DFT results

Cs5 F6 Tl1 [No. 12] was studied in r2SCAN meta-GGA, where its electron band mass equals 1.90 m₀.
Within r2SCAN meta-GGA, Al9 Ba3 Pd2 [No. 71] is found to have a NN Pd–Al separation of 2.55 Å, a dNN(Al–Al) of 2.70 Å, a NN Ba–Al separation of 3.44 Å and a dNN(Ba–Ba) of 3.76 Å.
Within r2SCAN meta-GGA, Mg1 Pt6 Sb1 [No. 123] is found to have a formation energy from the elements of -0.44 eV per atom.
Within r2SCAN meta-GGA, RbRh3S5 [C2/m] is found to have a number of electrons in occupied 4p states per Rb atom of 6.0, a band center ε_4p − E_VBM of occupied Rb states of -11.64 eV, a number of electrons in occupied 4d states per Rh atom of 7.8, a band center ε_4d − E_VBM of occupied Rh states of -2.88 eV, a number of electrons in occupied 3p states per S atom of 4.5 and a band center ε_3p − E_VBM of occupied S states of -3.83 eV.